| Formula | Space group | Case | Functional | Remark | Result |
|---|---|---|---|---|---|
| In6TeSe2S12 | I4/m, no. 87 | - | HSE06 hybrid DFT | - | formation energy -0.38 eV per atom |
| SnV2(101) | I4/mmm, no. 139 | 15.2 Å slab | r2SCAN meta-GGA | - | surface energy 2.02 J/m² |
| In2GaAl2As5 | C2 | - | r2SCAN-L | doubtful: it includes the strain energy of another functional's geometry | formation energy -0.46 eV per atom |
| AlTi2N(10-10) | P6_3/mmc, no. 194 | 5.1 Å slab | HSE06 hybrid DFT | - | density of states within about 0.2 eV of the Fermi level 0.565 states/eV per atom |